## Ga5AlPAs5 [P3m1]
PBEsol results
calculated bandgap: 0.65 eV